Simulation summary

| Crystal | Case | Theory | Remark | Surface density of contacts between the film's Zr and the electrode's Ti [per nm²] | Shortest Zr(film)–Ti(electrode) distance [angstrom] | Mean interfacial bond length between film Zr and electrode Ti [angstrom] |
|---|---|---|---|---|---|---|
| shorted capacitor of polar (Pca21) Hf0.5Zr0.5O2 (001) on Ti-ended TiN(111) and under Au(111) | 8 cation planes thick, ordered alloy, rock-salt TiN and fcc Au strained to fit the film, abrupt single-domain model, polarization counted from cubic fluorite, polarized away from the top interface, at the interface that the polarization points toward | r2SCAN+rVV10 | not checked against measurements; the film became distorted at an interface; the film reconstructed here | 13.9 | 2.92 | 3.39 |